Within RPBE ΔSCF on r2SCAN+rVV10 geometries, a surface Co atom (bonded to 6 Si, and to C and Al of the adsorbate; 0.1 Å below the adsorbate-free surface's top heavy atom) beside intact adsorbed AlMe3 on CoSi2(111) (bare, Si-Co-Si termination) (surface coverage 0.91 nm⁻²) (remark: its lab check passed, but had no case like this; its calibration, in a metal, may not carry over; at best metastable, as a reacted form is lower) is found to have a core-level Co 2p3/2 binding energy (from the Fermi level, calibrated to one measured line) of 778.43 eV.
A surface Co atom (bonded to 9 Co, and to Mg of the adsorbate; level with the adsorbate-free surface's top heavy atom; one of 3 alike) beside reacted MgCp2 (split into C5H5Mg (on Co) and C5H5 (on Co)) on adsorbate-free Co (0001) facet (surface coverage 1.19 nm⁻²) was studied in r2SCAN ΔSCF on r2SCAN+rVV10 geometries (remark: its lab check passed, but had no case like this; its calibration, in a metal, may not carry over; other products may be lower; about the mean of a spin-split line), where its core-level Co 2p3/2 binding energy (from the Fermi level, calibrated to one measured line) equals 778.37 eV.
A Co atom (in C6H5CoO; bonded to 6 C, and to 3 Ir of the surface) of the adsorbed product of the step CoCp(CO)2 → Co(C5H5)(CO)* + CO* on adsorbate-free Ir (111) facet (surface coverage 0.98 nm⁻²) was studied in PBEsol ΔSCF on r2SCAN+rVV10 geometries (remark: its lab check passed, but had no case like this; its calibration, in a metal, may not carry over; the product may have lower forms; less sure for a transition metal in a compound), where its core-level Co 2p3/2 binding energy (from the Fermi level, calibrated to one measured line) equals 778.71 eV.
A Co atom (bonded to 7 C, and to 3 Mo of the surface) of intact adsorbed CoCp(CO)2 on adsorbate-free Mo (110) facet (surface coverage 0.89 nm⁻²) was studied in PBEsol ΔSCF on r2SCAN+rVV10 geometries (remark: its lab check passed, but had no case like this; its calibration, in a metal, may not carry over; less sure for a transition metal in a compound), where its core-level Co 2p3/2 binding energy (from the Fermi level, calibrated to one measured line) equals 779.24 eV.
Within RPBE ΔSCF on r2SCAN+rVV10 geometries, a Co atom (in C2CoNO3; bonded to 2 C and N, and to 2 Al of the surface) of reacted Co(CO)3(NO) (split into C2CoNO3 (on Al and Ru) and CO (on Ru)) on clean RuAl(110) surface (surface coverage 1.00 nm⁻²) (remark: its lab check passed, but had no case like this; its calibration, in a metal, may not carry over; other products may be lower; less sure for a transition metal in a compound) is found to have a core-level Co 2p3/2 binding energy (from the Fermi level, calibrated to one measured line) of 778.74 eV.
Within PBEsol ΔSCF on r2SCAN+rVV10 geometries, a Co atom (in C5H5Co; bonded to 5 C, and to 3 Si of the surface) of the adsorbed product of the step Si-H* + CoCp2 → Si-Co(C5H5)* + CpH on dimerized Si(100) (2×1) with a monolayer of H, one on each dimer atom (surface coverage 0.85 nm⁻²) (remark: its lab check passed, but had no case like this; its calibration, in a metal, may not carry over; the product may have lower forms; about the mean of a spin-split line; less sure for a transition metal in a compound) is found to have a core-level Co 2p3/2 binding energy (from the vacuum level of the adsorbate-free surface, calibrated to one measured line) of 783.49 eV.
A Co atom (bonded to 7 C, and to 2 Ru of the surface) of intact adsorbed CoCp(CO)2 on (2×2)-O/Ru(0001) (0.25 ML, hcp hollow) (surface coverage 0.99 nm⁻²) was studied in RPBE ΔSCF on r2SCAN+rVV10 geometries (remark: its lab check passed, but had no case like this; its calibration, in a metal, may not carry over; less sure for a transition metal in a compound), where its core-level Co 2p3/2 binding energy (from the Fermi level, calibrated to one measured line) equals 779.18 eV.
A Co atom (bonded to 3 C and N, and to Si and Ni of the surface) of intact adsorbed Co(CO)3(NO) on clean (010) face of orthorhombic NiSi (Pnma, shortest axis b) (surface coverage 0.89 nm⁻²) was studied in r2SCAN ΔSCF on r2SCAN+rVV10 geometries (remark: its lab check passed, but had no case like this; the thin slab distorts; the surface is metastable, as it has a lower form; partly dissociated, with a bond stretched by over 18%; its calibration, in a metal, may not carry over; a bond of the surface opens; less sure for a transition metal in a compound), where its core-level Co 2p3/2 binding energy (from the Fermi level, calibrated to one measured line) equals 779.71 eV.